Simulation summary

| compound | symmetry | theory | result |
|---|---|---|---|
| GeNiO₆Ta | P4₂nm | r2SCAN+U | atomic volume 10.2 Å³ per atom |
| LaYIn intermetallic | I4mm | r2SCAN | nearest-neighbour Y–In distance 3.22 angstrom; nearest-neighbour La–In distance 3.47 angstrom |